[HSE06] Ti4Al2CO (space group P-3m1, No. 164): calculated band gap = 0.00 eV
[Meep, on PBEsol] Sc7Ge2Te2 (space group Imm2, No. 44), gap: HSE06, wavelength: 365, period: 100, width: 30, height: 150: WGP ER (λ = 365 nm) = 23.6 dB, WGP transmission T (λ = 365 nm) = 66 %
[r2SCAN+rVV10] Li2Pd3Au7(013) surface (space group Fmmm, No. 69): work function = 4.91 eV
[r2SCAN] HfZrN (space group Pmn21): median-to-maximum ratio of the plasma frequencies along the three principal axes = 0.69, α_sol (flat surface) = 50 %, light transmittance τ_v of a layer of thickness 10 nm under daylight illumination = 36 %, plasmonic figure of merit −ε′/ε″ at 633 nm = 0.00, reflectivity R(λ = 633 nm) = 46 %, reflectance contrast between polarisations at 633 nm = 12 points